Simulation summary

PET-MAD-S 1.6+D3(BJ) (machine-learned potential) gives ordered Sb2S0.5Se0.5Te2 (space group Cm) an E_f of -0.18 eV per atom.